* monoclinic HfO2 (P21/c), S on O's site next to interstitial H, charge +3, at a 3-fold site of O, C1 symmetry, local vibrational mode: the 2nd highest of 2, a bend or wag of H across its bond to O: HSE06 at r²SCAN's lattice harmonic frequency ω 953 cm-1
* otherwise H-saturated Si(110) surface, band of the Si-H stretch of SiH bonded to Si (one mode per cell) at the reacting site after the step SiH2CH3* → SiH* + CH4(g) (at two bonded surface atoms (Si-SiH2CH3 and Si-H)), 1.3 nm² cell: PBEsol (remark: the product may have lower forms) harmonic frequency ω 1936 cm-1
* diamond (111) slab with every top-layer C capped by a single H, band of the rock of CH3 bonded to Si (mixed with the motion of the slab's own bonds; the higher in wavenumber of 2 such; 3 modes per cell) at the reacting site after the step C-H* + SiMe3(NMe2) → C-SiMe3* + HNMe2, 0.9 nm² cell: rev-vdW-DF2 (remark: the product may have lower forms; less sure, as it couples to atoms that were held) intensity-weighted mean harmonic frequency 834 cm-1
* monoclinic ZrO2 (P21/c), N on O's site next to Si on Zr's site, charge +3, at a 3-fold site of O, C1 symmetry, local vibrational mode: the only one: r²SCAN (remark: its lab check passed, but had no case like this) harmonic frequency ω 1011 cm-1, harmonic frequency ω with nitrogen-15 substituted for the defect's nitrogen-14 atom 992 cm-1, harmonic LVM frequency ω with ³⁰Si instead of ²⁸Si as the defect Si atom 1010 cm-1, ¹⁸O-labelled mode wavenumber in the harmonic approximation (label replacing one ¹⁶O at 1.41 Å from the N of the defect) 997 cm-1
* β-Si3N4(0001) with 6.0 NH2 and 6.0 NH per nm², band of the antisymmetric deformation of CH3 bonded to O (6 modes per cell) at the reacting site after the step N-H* + Hf(OMe)4 → N-Hf(OMe)3* + MeOH, 1.5 nm² cell: r²SCAN+rVV10 (remark: such values missed their lab check in r2SCAN+rVV10; the product may have lower forms) intensity-weighted mean harmonic frequency 1485 cm-1, harmonic wavenumber ν̃ of the deuterated analogue (D instead of H) 1074 cm-1
* bixbyite In2O3, C–Mo defect pair (C_O–Mo_In), charge +3, C1 symmetry, local vibrational mode: the highest of 2, an asymmetric O-C-Mo stretch: RPBE at r²SCAN's lattice (remark: its lab check passed, but had no case like this) harmonic frequency ω 1242 cm-1
* hydroxylated (0001) surface of hexagonal La2O3 with 10.0 OH groups per square nanometer, band of the O-H stretch of hydrogen-bonded OH bonded to two La (one mode per cell), 1.2 nm² cell: rev-vdW-DF2 (remark: such values missed their lab check in r2SCAN+rVV10; one of several forms of this termination) harmonic frequency ω 3531 cm-1
* (101) surface of α-cristobalite SiO2 with 4.9 Q³ silanols/nm², band of the torsion of OH bonded to Hf (one mode per cell) at the reacting site after the step Hf-O-H* + HfCl4 → Hf-O-HfCl3* + HCl (earlier: HfCl4 binds at O-H and loses Cl as HCl, then H2O replaces the grafted group's Cl with OH, releasing HCl (three times)), 1.6 nm² cell: rev-vdW-DF2 (remark: such values missed their lab check in r2SCAN+rVV10; the product may have lower forms; less sure, as it couples to atoms that were held) harmonic frequency ω 341 cm-1
* gaseous NiHCl⁻, doublet, anion of: chlorohydridonickel: ωB97X-D3(BJ) harm. freq. (mode 1/4, ascending) 321 cm-1, harm. freq. (mode 2/4, ascending) 450 cm-1, harm. freq. (mode 3/4, ascending) 450 cm-1, harm. freq. (mode 4/4, ascending) 1720 cm-1
* wurtzite AlN (P6_3mc, No. 186), Ti–H defect pair (Ti_Al–H_i), charge 0, Cs symmetry, local vibrational mode: the highest of 3, mainly a stretch of Ti-H: RPBE at r²SCAN's lattice harmonic frequency ω 1776 cm-1
* 4H-SiC, Mg–N defect pair (Mg_Si–N_C), 4H polytype, charge -1, Cs symmetry, local vibrational mode: the 2nd highest of 2, in a phonon gap: PBEsol at r²SCAN's lattice (remark: its lab check passed, but had no case like this) harmonic frequency ω 703 cm-1
* zinc-blende GaAs (F-43m), N on As's site next to interstitial H, charge +1, C3v symmetry, local vibrational mode: the 2nd highest of 4, a bend or wag of H across its bond to N, 2-fold degenerate: PBEsol at r²SCAN's lattice harmonic vibrational frequency (64-site supercell, single k-point) 865 cm-1
* rutile SnO2 (P4_2/mnm, No. 136), vacancy–H defect pair (V_O–H_i), charge +1, C2v symmetry, local vibrational mode: the highest of 3: r²SCAN (remark: the H fills the vacancy) harmonic frequency ω 1085 cm-1, harmonic LVM frequency ω after D-for-H substitution at the defect 813 cm-1, ¹⁸O-labelled mode wavenumber in the harmonic approximation (label replacing one ¹⁶O at 2.56 Å from the H of the defect) 1083 cm-1
* HfSiO4 (I4_1/amd, No. 141), vacancy–H defect pair (V_Si–H_i), charge -3, C1 but nearly Cs symmetry, local vibrational mode: the only one, mainly a stretch of O-H: RPBE at r²SCAN's lattice harmonic frequency ω 3171 cm-1
* beta-Ga2O3 (C2/m), Ge on Ga's site next to interstitial H, charge 0, at a 4-fold site of Ga, C1 symmetry, local vibrational mode: the highest of 3, mainly a stretch of Ge-H: RPBE at r²SCAN's lattice harmonic frequency ω 1953 cm-1
* Al2O3(0001) (α phase, bare surface), band of the rock of CH3 bonded to N (mixed with the antisymmetric deformation of CH3 bonded to N; the highest in wavenumber of 3 such; one mode per cell) at the reacting site after the step SiMe3(NMe2) → SiMe3* + NMe2*, 1.4 nm² cell: PBEsol (remark: such values missed their lab check in r2SCAN+rVV10; the product may have lower forms) harmonic frequency ω 1237 cm-1
* gaseous ReH3⁻, quartet, anion of: rhenium trihydride: ωB97X-D3(BJ) (remark: the ion may have a lower form) harm. freq. (mode 1/6, ascending) 368 cm-1, harm. freq. (mode 2/6, ascending) 468 cm-1, harm. freq. (mode 3/6, ascending) 791 cm-1, harm. freq. (mode 4/6, ascending) 1561 cm-1, harm. freq. (mode 5/6, ascending) 1879 cm-1, harm. freq. (mode 6/6, ascending) 1943 cm-1
* germanium (100)-(2×1) surface with one OH group and one hydrogen atom per dimer and the groups lined up on one side of the row, band of the bend of GeH bonded to three Ge (2 modes per cell) at the reacting site before the step O-H* + MoO2Cl2 → O-MoO2Cl* + HCl, 1.3 nm² cell: r²SCAN+rVV10 intensity-weighted mean harmonic frequency 546 cm-1, harmonic wavenumber ν̃ of the deuterated analogue (D instead of H) 390 cm-1
* wurtzite GaN (P6_3mc, No. 186), Si–N defect pair (Si_Ga–N_i), charge 0, Cs symmetry, local vibrational mode: the 3rd highest of 11, mostly of atoms other than the defect's N and Si: PBEsol at r²SCAN's lattice harmonic frequency ω 833 cm-1
* wurtzite ZnO, Mg–H defect pair (Mg_Zn–H_i), charge +1, Cs symmetry, local vibrational mode: the 3rd highest of 7 found about its light atoms, a bend or wag of H across its bond to O: PBEsol at r²SCAN's lattice harmonic frequency ω 627 cm-1
* gaseous Sc(SH)⁺, doublet, cation of: (sulfanyl)scandium: ωB97X-D3(BJ) harm. freq. (mode 1/3, ascending) 430 cm-1, harm. freq. (mode 2/3, ascending) 469 cm-1, harm. freq. (mode 3/3, ascending) 2702 cm-1
* gaseous ZnI2, name: zinc diiodide: ωB97X-D3(BJ) harm. freq. (mode 1/4, ascending) 67 cm-1, harm. freq. (mode 2/4, ascending) 68 cm-1, harm. freq. (mode 3/4, ascending) 165 cm-1, harm. freq. (mode 4/4, ascending) 361 cm-1
* CuAu-I ordered In0.5Ga0.5As, C substituting for As, In and Ga in alternate (001) planes (the real alloy is mostly random), charge -1, C2v symmetry, local vibrational mode: the 3rd highest of 3: PBEsol at r²SCAN's lattice harmonic vibrational frequency (64-site supercell, single k-point) 489 cm-1
* clean Si0.5Ge0.5(001)-2×1, band of the wag of AsH2 bonded to Si (one mode per cell) at the reacting site after the step AsH3(g) → AsH2* + H* (at the two atoms of one dimer (bare Si and bare Si)), 2.5 nm² cell: rev-vdW-DF2 (remark: the product may have lower forms) harmonic frequency ω 571 cm-1